When cubic Sn2Rh [#225] is calculated with HSE12s, the DOS within ~0.2 eV of EF is 0.312 states/eV per atom, the average Fermi velocity is 10.33 10⁵ m/s, the Voigt–Reuss–Hill shear modulus is 35.46 GPa, the VRH Young's modulus is 96.77 GPa, the elastic constant C11 is 171.8 GPa and the elastic constant C12 is 92.88 GPa.
When cubic lead monotelluride [#221] is calculated with DFT-LDA, the DOS within ~0.2 eV of EF is 0.641 states/eV per atom and the average Fermi velocity is 7.053 10⁵ m/s.
When tetragonal Cr5V3 [#123] is calculated with LAK, the DOS within ~0.2 eV of EF is 0.602 states/eV per atom.
We ran r²SCAN+rVV10 on tetragonal FeCsSb [#129] and found that its DOS within ~0.2 eV of EF is 0.618 states/eV per atom and its maximum local spin moment is 2.847 μB.
We ran DFT (PBEsol) on Ta4InGa [C2/m] (remark: doubtful: the average over energy may be far from the value at the Fermi level itself, and can even change the other way) and found that its DOS within ~0.2 eV of EF is 0.809 states/eV per atom.
We ran DFT (PBEsol) on hexagonal Al3ReZr3Si2 [#189] (uniaxial [0001] strain of +2%) and found that its DOS within ~0.2 eV of EF is 0.553 states/eV per atom, its total energy per atom referenced to zero strain is 3.733 meV atom⁻¹ and its axial stress under uniaxial loading (tensile positive) is 3.645 GPa.
We ran hybrid DFT (HSE06) on MoPtCo [P21/m] and found that its DOS within ~0.2 eV of EF is 0.472 states/eV per atom, its degree of spin polarisation around EF is -15.20 % and its maximum local spin moment is 1.907 μB.
We ran r²SCAN+rVV10 on trigonal Sn2Sc6S [#164] and found that its DOS within ~0.2 eV of EF is 0.931 states/eV per atom.